Simulation summary

[HSE06 on r²SCAN geometries] amorphous oxide of In and Zn in the atomic ratio 5:1, In atom (bonded to 6 O at 2.02 to 2.46 Å), defect-free, melt-quenched sample 3 (remark: such values missed their lab check, which had only other elements; a learned potential made the glass): ¹¹⁵In quadrupole coupling C_Q (eQV_zz/h) = 347 MHz
[HSE06 on r²SCAN geometries] amorphous oxide of In and Ga in the atomic ratio 1:2, In atom (bonded to 6 O at 2.10 to 2.36 Å), defect-free, melt-quenched sample 6 (remark: such values missed their lab check, which had only other elements; a learned potential made the glass): ¹¹⁵In quadrupole coupling C_Q (eQV_zz/h) = 286 MHz